Calculated properties

formula; system; method; remark; result
gas-phase protolysis Ni(CH2CHCH2)Cp + H2O2 → Ni(OOH)Cp + CH3CHCH2; -; r2SCAN-D4//ωB97X-D3(BJ); "the same calculation in ωB97M-V missed its lab check on activation energies; part of the path wasn't followed, so the barrier may be higher"; activation enthalpy at 298 K relative to the separated reactants on the singlet surface 38.4 kJ mol⁻¹
gas-phase formation of Nb(CH₃O)(CH₃)₂Cl₂ and CH₄ from Nb(CH₃)₃Cl₂ and CH₃OH by protonolysis; -; r2SCAN-D4//ωB97X-D3(BJ); the same calculation in ωB97M-V missed its lab check on activation energies; activation enthalpy at 298 K relative to the separated reactants on the singlet surface 18.0 kJ mol⁻¹
ligand redistribution SiF(CH₃)₃(g) + Al(CH₃)₃(g) → Si(CH₃)₄(g) + Al(CH₃)₂F(g); -; r2SCAN-D4//ωB97X-D3(BJ); not checked against measurements; activation enthalpy at 298 K relative to the separated reactants on the singlet surface 60.3 kJ mol⁻¹
gas-phase formation of Ir(HCOO)Cl₂ and HCl from IrCl₃ and HCOOH by protonolysis; -; CCSD(T)//ωB97X-D3(BJ); "the same calculation in ωB97M-V missed its lab check on activation energies; strong spin-orbit coupling is left out; its basis overbinds saddles with such heavy atoms, so the barrier is probably too low"; enthalpy of activation at 298 K (triplet pathway, from separated reactants) -1.6 kJ mol⁻¹
gas-phase formation of Mo(OOH)F₄ and HF from MoF₅ and H₂O₂ by protonolysis; -; ωB97M-V//ωB97X-D3(BJ); this method missed its lab check on activation energies; enthalpy of activation at 298 K (doublet pathway, from separated reactants) -4.3 kJ mol⁻¹
gas-phase formation of SiH₂IOCH(CH₃)₂ and HI from SiH₂I₂ and CH₃CH(CH₃)OH by protonolysis; -; PW6B95-D3(BJ)//ωB97X-D3(BJ); the same calculation in ωB97M-V missed its lab check on activation energies; activation enthalpy at 298 K relative to the separated reactants on the singlet surface 14.1 kJ mol⁻¹
gas-phase activation of CH₄ by Ir(Me-amd)(CO)₂ to give the oxidative addition product IrH(Me-amd)(CH₃)(CO)₂; Me-amd: N,N'-dimethylacetamidinate; ωB97M-V//ωB97X-D3(BJ); this method missed its lab check on activation energies; activation enthalpy at 298 K relative to the separated reactants on the singlet surface 147.4 kJ mol⁻¹
gas-phase formation of SiCl(CH₃)₂(OCH₂CH₃) and CH₄ from SiCl(CH₃)₃ and CH₃CH₂OH by protonolysis; -; ωB97M-V//ωB97X-D3(BJ); this method missed its lab check on activation energies; activation enthalpy at 298 K relative to the separated reactants on the singlet surface 152.8 kJ mol⁻¹
gas-phase formation of Ni(CH₂CHCH₂)Br and CH₃CHCH₂ from Ni(CH₂CHCH₂)₂ and HBr by protonolysis; -; PBE0-D3(BJ)//ωB97X-D3(BJ); the same calculation in ωB97M-V missed its lab check on activation energies; activation enthalpy at 298 K relative to the separated reactants on the singlet surface 10.5 kJ mol⁻¹
the gas-phase oxidative addition Ru(C6H6) + PH3 → RuH(C6H6)(PH2); -; ωB97M-V//ωB97X-D3(BJ) (ωB97X-V for some structures); this method missed its lab check on activation energies; activation enthalpy at 298 K relative to the separated reactants on the singlet surface -103.5 kJ mol⁻¹
gas-phase formation of SiHCl₂SCH₃ and HCl from SiHCl₃ and CH₃SH by protonolysis; -; CCSD(T)//ωB97X-D3(BJ); the same calculation in ωB97M-V missed its lab check on activation energies; activation enthalpy at 298 K relative to the separated reactants on the singlet surface 121.3 kJ mol⁻¹
gas-phase protolysis NiCp2 + CH3SH → Ni(CH3S)Cp + CpH; -; PW6B95-D3(BJ)//ωB97X-D3(BJ); the same calculation in ωB97M-V missed its lab check on activation energies; enthalpy of activation at 298 K (triplet pathway, from separated reactants) 72.3 kJ mol⁻¹